When TaSi<sub>5</sub>C<sub>6</sub> in P31m, no. 157 is calculated with GGA-PBE (remark: doubtful), the electronic density of states near the Fermi level (within about 0.4 eV) is 0.253 states/eV per atom.